bare NiAl(110) surface, surface Al atom (bonded to 6 Ni and 4 Al, and to Ga of the adsorbate; level with the adsorbate-free surface's top heavy atom) beside reacted GaEt3 (split into C4H10Ga (on Al and Ni) and C2H5 (on Al and Ni)), coverage 1.08 per nm² | RPBE ΔSCF on r2SCAN+rVV10 geometries (remark: its lab check passed, but had no case like this; other products may be lower) | Al 2p3/2 core-level shift with respect to the substrate line: 0.07 eV
CaCu5-type Cu5Sr, averaged over orientations, single crystal with fully diffuse surfaces | RPBE + a Boltzmann size-effect model (remark: not checked against measurements; its bulk resistivity comes from a calculation that missed its lab check) | thin-film resistivity at 295 K and 5 nm thickness: 23.5 μΩ-cm | thin-film resistivity at 295 K and 10 nm thickness: 17.3 μΩ-cm | thin-film resistivity at 295 K and 20 nm thickness: 13.9 μΩ-cm | thin-film resistivity at 295 K and 50 nm thickness: 11.8 μΩ-cm
CH3 on clean Rh(111), coverage 1.01 per nm², intact | r2SCAN+rVV10 | Bader charge on the adsorbate (net, positive for electron loss): -0.22 e | ΔWF on adsorption: -0.38 eV | unsigned net spin moment of the adsorbate by Hirshfeld population analysis: 0.00 μB
wurtzite Zn0.67Mg0.33O with In on 8.33% of the cation sites and compensating vacancies on 4.17% of the cation sites, stress-free, one quasi-random Zn26Mg16In4O48 cell | DFT-r2SCAN (remark: not checked against measurements) | √(C33^D/ρ): 5.78 km s⁻¹
the third intermediate in the aqueous cleavage of the Si-O bond of SiF3-OSiH3 (a cluster model of SiO2) by HCl, 3 further explicit waters, etchant at 1 mol/L, its parts already together, associative path; at this point: adduct | ωB97M-V/SMD//B3LYP-D4 | Si-O Wiberg bond order (bond to the leaving group): 0.40 | IAO atomic charge at the Si centre: 1.84 e | charge of the departing O atom in the intrinsic atomic orbital basis: -0.83 e | WBI(Si–Cl, new bond): 0.67
DEA reaction of an isolated In(NCO) molecule yielding In⁻ and neutral NCO | CCSD(T)//ωB97X-D3(BJ) (remark: not checked against measurements; an atom's spin-orbit lowering may be too small) | 0 K thermochemical threshold energy: 3.89 eV
hydroxylated bixbyite Y2O3(111), with 3.1 bridging OH per nm², adsorbed product of the step O-H* + HfCl4 → O-HfCl3* + HCl, coverage 0.52 per nm² | r2SCAN on r2SCAN+rVV10 geometries (remark: the product may have lower forms) | change in vacuum level on adsorption (after minus before): 1.07 eV
zinc blende GaN with Er on 33.3% of the cation sites, stress-free, one quasi-random Ga32Er16N48 cell | DFT (LDA) (remark: not checked against measurements) | a-axis lattice constant: 4.677 Å
interstitial molecular O2 in amorphous InGaZnO4, mean over sites beside voids | HSE06 (relaxed in HSE06) (remark: a learned potential made the glass; not checked against measurements, and a related check on crystals missed) | (0/2-) transition level below the conduction band: 0.63 eV | (0/-) acceptor level below the conduction band: 0.79 eV
amorphous SiO2 of low density, reaction Si-O + HF → Si-F + H-O of one molecule with one Si-O bond, at one 1.61 Å bond picked as typical, with the attacked Si bonded to 4 O, and the leaving O to 2 Si at an angle of 146° to the bond | rev-vdW-DF2 on r2SCAN+rVV10 geometries (remark: not checked against measurements; the glass is a bond-switching model) | energy of the unreacted molecule adjacent to the bond vs. the isolated molecule and guest-free glass: -0.32 eV
otherwise H-terminated 4H-SiC(0001) with bilayer steps, reaction H(g) + SiH2Cl* → SiH2* + HCl(g) (abstraction by a radical) at a surface C atom at a step's edge, a neighbouring C bears H, 2.62 nm² cell | HSE06-D3(BJ)//r2SCAN+rVV10 (remark: not checked against measurements) | adsorption energy of the reactant before it reacts (negative values mean binding): -0.13 eV
freestanding ZrO2 membrane with (100) faces and 4 cation layers, derived from the centrosymmetric Pbcn polymorph, indexed on a 5.0 × 5.6 × 5.2 Å cell, bare | PBEsol on r2SCAN+rVV10 geometries (remark: not checked against measurements; the Pbcn crystal isn't quite a minimum; the film left that phase as it relaxed, and what it became depends on the search) | slab energy in excess of the bulk crystal divided by the total area of both surfaces: 1.373 J/m² | energy measured from that of the bulk P21/c monoclinic structure: 782.9 meV per cation | magnitude of the vacuum-level offset between the two faces: 0.00 eV
gas-phase reaction Al(dmap)(CH3)2 → Al(CH3N(CH2)CH2CH(CH3)O)(CH3) + CH4, dmap: 1-dimethylamino-2-propoxide | ωB97M(2)//PBE0-D3(BJ) (remark: the same calculation in ωB97M-V missed its lab check on main-group barriers) | activation enthalpy ΔH‡ at 298 K, one step: 250.8 kJ/mol
amorphous In-Ga-Zn-O (In:Ga:Zn = 1:1:2), O atom (of a hydroxyl; neighbours Zn at 1.98 Å (which has 4 O), In at 2.19 Å (5 O), In at 2.53 Å (6 O); H at 0.970 Å; 0.97 Å from the defect) at interstitial H (charge +1; as a hydroxyl; nearest metals Zn at 2.3 Å, In at 2.6 Å, In at 2.8 Å, Ga at 2.8 Å and Zn at 3.3 Å) | r2SCAN with a full core hole (remark: such values missed their lab check; a learned potential made the glass) | O K-edge onset energy relative to that of the same atom in the defect-free cell: 2.24 eV | O K-edge absorption centroid shift relative to the same atom without the defect: 0.83 eV
amorphous TiO2 with 4.1 OH/nm², reaction O-H* + MoCl5 → O-MoCl4* + HCl at a full inhibitor layer of butanethiol (bound by BuSH + OH* → C4H9S* + H2O; 2.7 per nm²), 1.46 nm² cell, gas at 10 Pa | transition-state theory on optB88-vdW//r2SCAN+rVV10 (remark: not checked against measurements; a lower path may exist; an unconfirmed saddle; one patch of a glass that a learned potential made; other bonds change too; with estimated vibrations) | lg(r_net / s⁻¹) per site, competing pathways excluded, T = 250 °C: -1.7 | lg(r_net / s⁻¹) per site, competing pathways excluded, T = 400 °C: -0.9 | lg(r_net / s⁻¹) per site, competing pathways excluded, T = 550 °C: -1.0
layered hexagonal (held flat) Al0.75Sc0.25N with Ge on 18.8% of the cation sites and compensating vacancies on 6.25% of the cation sites, stress-free, one quasi-random Al24Sc12Ge9N48 cell | HSE06 on r2SCAN+rVV10 geometries (remark: not checked against measurements) | relative energy with respect to the wurtzite phase: 157.8 meV per formula unit
wurtzite-structure GaN containing 8.33 at.% zinc and 8.33 at.% hafnium relative to total cations, stress-free, one quasi-random Ga40Zn4Hf4N48 cell | DFT-r2SCAN (remark: the same calculation in r2SCAN+rVV10 missed its lab check) | ε∞,⊥: 5.64 | high-frequency dielectric constant parallel to the c axis: 5.86
gaseous GeH3(SH)⁺, doublet, cation of: (sulfanyl)germane | ωB97X-D3(BJ) | Hirshfeld charge of the germanium atom: 0.46 e | Hirshfeld net atomic charge of each hydrogen atom bonded only to the central germanium atom: 0.01 e | sum of Hirshfeld atomic charges over the SH fragment: 0.52 e | Hirshfeld spin on Ge: 0.03 | unpaired spin population on each terminal H of the central Ge from Hirshfeld analysis: 0.02 | Hirshfeld spin population on the sulfanyl ligand: 0.93
monoclinic HfO2 (P21/c), P on Hf's site, net spin 0 μB at charge +1 and 1 μB at charge 0, in a metastable form at charge +1 | DFT-HSE06 (remark: one charge is never the lowest (negative U); one vibration describes it poorly; such values missed their lab check) | S (q = +1, from the q = 0 geometry): 40 | effective phonon frequency ħΩ for charge state +1 in the +1/0 configuration coordinate diagram: 66 meV | effective phonon frequency ħΩ for charge state 0 in the +1/0 configuration coordinate diagram: 32 meV
orthorhombic NiSi (Pnma), unsupported (010) film with a thickness of 0.83 nm, made, 5 atomic layers, 300 K, current along [001] | PBEsol on rescaled r2SCAN geometries (remark: not checked against measurements) | Sharvin conductance per width GSh/W at a Fermi-level offset of -0.2 eV: 4.50 G₀/nm | Sharvin conductance per width GSh/W at a Fermi-level offset of -0.1 eV: 4.32 G₀/nm | Sharvin conductance per width GSh/W at a Fermi-level offset of +0.1 eV: 5.91 G₀/nm | Sharvin conductance per width GSh/W at a Fermi-level offset of +0.2 eV: 6.41 G₀/nm
CH3NCH2(ads) → CH3NCH(ads) + H(ads) on CoAl(110) with mixed Al/Co termination | RPBE//rev-vdW-DF2 | Ea from the adsorbed reactant: 0.06 eV | ETS − E(gas-phase reactant): -0.88 eV
cubic Cu (Fm-3m), substitutional boron | RPBE + defect scattering theory | residual resistivity increase per at.% of defects, dilute limit: 2.75 μΩ cm per at.%
V_O in a-In-Ga-Zn-O (In:Ga:Zn = 1:2:1), mean over sites, Fermi level at the conduction band minimum, against ½O2 | HSE06 (relaxed in HSE06) (remark: a learned potential made the glass; not checked against measurements) | ΔEf (charge +2): 4.04 eV | ΔEf (charge 0): 3.59 eV
tetragonal (P42/nmc) HfO2 with Al on 6.25% of the cation sites and P on 6.25% of the cation sites, stress-free, one quasi-random Hf28Al2P2O64 cell | r2SCAN+rVV10 (remark: not checked against measurements; the tetragonal cell is distorted, and is tetragonal only on average) | BH: 215 GPa | Hill-averaged shear modulus: 62 GPa